HSE06 hybrid DFT run on SrMgZn2HF7 [Amm2] (remark: doubtful: the cell and its end members may not have kept one structure) finished: alloy formation enthalpy from the Cmmm parent compounds SrMgZn2F8 and SrMgZn2H8 = -1.667 meV per atom
DFT (PBEsol) run on SrMgZn2H4F4 [Cmmm] (remark: doubtful: the cell and its end members may not have kept one structure) finished: alloy formation enthalpy from the Cmmm parent compounds SrMgZn2F8 and SrMgZn2H8 = -11.90 meV per atom